Computed values

DFT-r2SCAN gives carbon trapped by the silicon vacancy in palladium silicide (space group P-62m) (the lowest of the inequivalent Si sites, C next to 6 Pd) a ħω_min of the three C normal modes (frozen host) of 29 meV, an energy quantum of the second-highest of the three localised carbon vibrations with the host held fixed of 44 meV and a highest vibrational mode energy ħω of C (host atoms fixed) of 44 meV.